Computed values

Cs₂Cd₃S₄ [Pnma] by a fit to the RPA's screening (on r²SCAN's bands) → inverse screening length 1.22 Å⁻¹
LiSr₂CuAs₂ [P6̄m2] by r²SCAN+rVV10 → volume 22.6 Å³ per atom
Nb₁₅VMn₁₅Be [R3m] by r2SCAN → volume 14.0 Å³ per atom
Au₂ThBr₄Cl₂ [P4₂/mnm] by r²SCAN+rVV10 → mass density 6.11 g/cc, decomposition energy (negative if stable) 221 meV per atom, cohesive energy per atom 3.60 eV atom⁻¹
ZrZn3 [Pm-3m] by r2SCAN → decomposition energy (negative if stable) 40 meV per atom, electronic density of states at the Fermi level N(E_F) 0.62 per eV per atom
CsBI4 [F-43m] by r²SCAN+rVV10 → mass density 3.48 g/cc, decomposition energy (negative if stable) 116 meV per atom, cohesive energy per atom 2.74 eV atom⁻¹
Ag₄Zn₃ [I4/mmm], (1 0 7) slab by r2SCAN → surface energy γ 0.92 J m⁻²
Li₂Al₂TiSi₃O₁₂ [P1] by r2SCAN → total magnetic moment per atom 0.00 μB per atom
La₁₅TcO₁₅Se₄S₈F [Pm] by r2SCAN (remark: the magnetic order is undecided) → maximum on-site magnetic moment 3.16 Bohr magnetons, saturation magnetisation μ_0M_s 0.07 T, energetic preference for ferromagnetism over the lowest-lying alternative ordering -1 meV per magnetic atom
CsTlZnB₂O₅ [P2₁/c] by r2SCAN → volume 16.4 Å³ per atom
SrCr₃O₄ [Pm3̄n] by r2SCAN → mass density 5.36 g/cc, decomposition energy (negative if stable) 150 meV per atom, cohesive energy per atom 5.15 eV atom⁻¹
CaLa2SnO6 [P21/c], (010) surface by r²SCAN+rVV10 → surface energy γ 1.32 J m⁻²
Ag₁₆Cd₇Mn₂Sn₇Te₂₄S₆I₂ [Cm] by HSE06 → theoretical energy gap 0.74 eV
wolframite indium niobate, neutral V_O defect by r2SCAN → vacancy-induced change in total magnetic moment 0.00 Bohr magnetons
Al₅O₆(AsO₄) [Pmn2₁] by r2SCAN → mass density 3.30 g/cc, decomposition energy (negative if stable) 29 meV per atom
BiTaO₅ [P1̄] by r2SCAN → E_f -1.91 eV atom⁻¹
Hf₄Rh₃Pt₉ [Pm3̄m] by r2SCAN → mass density 18.28 g/cc, decomposition energy (negative if stable) 15 meV per atom, cohesive energy per atom 6.89 eV atom⁻¹, electronic density of states at the Fermi level N(E_F) 0.61 per eV per atom
Mg₂MnNi₂Cu [Cmcm], Hᵢ defect by r2SCAN → H binding energy (one added atom) 0.09 eV, effective volume of one added hydrogen atom 4.2 Å³, change in total magnetic moment of the cell on adding one H atom 0.27 Bohr magnetons, decrease in total magnetic moment on adding one H atom -0.27 Bohr magnetons
LiSrCaMg₂AlN₄ [P2₁/m] by r2SCAN → volume 12.9 Å³ per atom
Ca10V6O25 [P1] by HSE06 → theoretical energy gap 3.50 eV
RhIrPt [P-3m1] by r2SCAN → total magnetic moment per atom 0.00 μB per atom
Mg₁₃Cd₄Al₁₂ [I4̄3m], (1 0 0) slab by r2SCAN → work function 4.11 eV
LiGdAg₈Cd₂Ge₄Te₈Se₈ [C2] by r²SCAN+rVV10 (remark: the magnetic order is undecided) → total magnetic moment per atom 0.22 μB per atom
PbHfTi₂O₈ [C2/c] by r²SCAN+rVV10 → total magnetic moment per atom 0.00 μB per atom
UCoC₂ [P4/nmm] by r2SCAN → bulk modulus B 231 GPa
CaY4Sb4Te [P63mc] by r2SCAN → total magnetic moment per atom 0.00 μB per atom
Cs11NaMg2Ge16 [P21] by HSE06 → theoretical energy gap 1.94 eV
ScPt₂In₂ [Pmmn], (0 1 1) slab by r2SCAN → work function 3.56 eV
γ-CuTi-type TiAg by r2SCAN → modulus of rigidity 48 GPa, E 127 GPa
Bi₆TaO₁₂ [R3̄] by r2SCAN → mass density 9.27 g/cc, decomposition energy (negative if stable) 48 meV per atom, cohesive energy per atom 4.51 eV atom⁻¹, electronic density of states at the Fermi level N(E_F) 0.49 per eV per atom
FeCoSi2 [P21], (10-1) surface by r2SCAN → surface energy γ 2.19 J m⁻²
CsTeO₃F [P2₁/c] by HSE06 → theoretical minimum vertical gap between the valence and conduction bands 4.52 eV, theoretical E_g (with SOC) 4.51 eV